Simulation summary

| crystal | system | functional | remark | O 1s binding energy shift with respect to the same atom without the defect [eV] |
|---|---|---|---|---|
| TiN(111)–Hf<sub>0.5</sub>Zr<sub>0.5</sub>O<sub>2</sub>–TiN(111) sandwich structure with Hf<sub>0.5</sub>Zr<sub>0.5</sub>O<sub>2</sub> in the orthorhombic phase | O atom (bonded to 2 Zr at 1.99 to 2.15 Å and 1 Ti at 2.09 Å; 3.0 Å from the defect's centre; 1.9 Å into the orthorhombic Hf0.5Zr0.5O2 from the electrode's outer plane that the polarization points towards) at interstitial H (1.8 Å into the orthorhombic Hf0.5Zr0.5O2 from the electrode's outer plane that the polarization points towards) in a stack | r2SCAN ΔSCF | atoms' shifts narrowly missed their lab check; one small model of the interface; the stack's own moments are left out | -0.56 |